Task: estimate the r2SCAN result for the (110) surface of tetragonal SmOs₄B₄ [P4₂/n] (Sm termination above B and, on the other side, B termination above Os).
Answer: average surface energy 2.35 J/m^2 and tensile surface stress averaged over both faces and all in-plane directions -0.5 N/m

Q: What does r2SCAN give for the (100) surface of monoclinic dibarium trisilicate [P2₁] (O termination above Ba)?
A: The filled surface-state level above Ev is 0.70 eV, the unoccupied surface-state depth (Ec − Ess) is 0.14 eV and the mean in-plane tensile surface stress is 0.2 N/m.

Q: What does r2SCAN give for the (102) surface of berthierite (FeSb2S4) [Pnma] (ending in Sb over S)?
A: The filled surface-state level above Ev is 0.25 eV, the unoccupied surface-state depth (Ec − Ess) is 0.15 eV and the mean in-plane tensile surface stress is 0.2 N/m.

Q: What does HSE06 give for Sn on In's site next to a vacancy of In in InGaZnO4 [P2/m] (an ordered alloy) (remark: Sn_In–v_In(+2) can rearrange into a lower defect; the host may rearrange around Sn_In–v_In(+2); a lower state of Sn_In–v_In(+2) may be missing; the host may rearrange around v_In(0))?
A: The complex binding energy for Sn_{In}[+1] + V_{In}[0] + h⁺ -> (Sn_{In}-V_{In})[+2] (positive if bound) is 0.77 eV.

Task: estimate the HSE06 result for F on O's site next to Sr on Hf's site in monoclinic HfO2 [P21/c] (remark: shallow levels aren't counted).
Answer: lower limit of the stable charge-state range -1 e

Task: estimate the r2SCAN result for Ti migration by the vacancy mechanism in In2O3 [Ia-3] (bixbyite, on In's site, paired with a vacancy of In, charge -2) (remark: The lowest form's or the saddle's largest moves, in the smaller cell and then in HSE06, add up to over 0.8 Å, so HSE06's value is less sure).
Answer: three-dimensional migration energy 2.62 eV and highest TS energy among impurity hops 2.62 eV

Q: What does r2SCAN with HSE06 band edges give for Ga on the Al site (GaAl) in cubic ordered Ga₀.₇₅Al₀.₂₅N [P-43m] (in the growth that favours it most)?
A: The formation energy with the Fermi level at midgap is 0.04 eV.

Task: estimate the r2SCAN+rVV10 result for monoclinic Dy(NO₃)₃ [P2₁/c] (remark: 4f levels left out).
Answer: layer exfoliation energy 15.5 meV/Å^2, exfoliation energy 17 meV/atom, ionization potential (IP) of the isolated layer 8.60 eV, E_vac − E_CBM (monolayer) 4.69 eV and layer height h from lowest to highest nucleus 9.56 angstrom

Task: estimate the r2SCAN+rVV10 with HSE06 band edges result for the Cd vacancy (VCd) in tetragonal Cd₄BeSe₅ [I-4] (remark: further charges may be stable).
Answer: full width at half maximum of the emission band at 300 K for electron capture at charge -1 0.40 eV

Q: What does r2SCAN give for the (001) surface of monoclinic RbVO₂(SeO₄)·3H₂O [P2₁] (O termination above H)?
A: The computed surface bandgap Eg is 3.05 eV.

Q: What does r2SCAN+rVV10 with HSE06 band edges give for I on Se's site in ScSiSe3 [R-3]?
A: The (+1/0) charge transition level above the VBM is 1.92 eV and the (+1/0) charge transition level below the CBM is 0.11 eV.

Q: What does r2SCAN give for the (10-1) surface of monoclinic NaSr₂OsO₆ [P2₁/c] (O termination above O and O)?
A: The displacement of surface oxygen atoms away from the middle of the slab is -0.14 angstrom.

Task: estimate the r2SCAN with HSE06 band edges result for a substitutional Cl impurity at the O site (ClO) in monoclinic Sr₆Pd₅O₁₅ [C2] (site 4c at 0.14 0.85 0.85) (remark: further charges may be stable).
Answer: N_unpaired (q = +1) 0.00 and N_unpaired (q = 0) 1

Task: estimate the r2SCAN result for rhombohedral dichromium triselenide [R-3].
Answer: nearest-neighbour bond length d(Cr–Se) 2.52 angstrom

Task: estimate the DD-RSH-CAM result for a Si interstitial (Siᵢ) in triclinic BaSi₇P₁₀ [P1] (remark: further charges may be stable).
Answer: (+2/+1) charge transition level above the VBM 1.27 eV, (+2/+1) charge transition level below the CBM 0.11 eV, (+1/0) charge transition level above the VBM 1.35 eV and (+1/0) charge transition level below the CBM 0.03 eV

Task: estimate the r2SCAN+rVV10 with HSE06 band edges result for a substitutional Pm impurity at the In site (PmIn) in monoclinic InAl₂Sb₃ [Cc] (in the growth that favours it most).
Answer: formation energy with the Fermi level at midgap 2.33 eV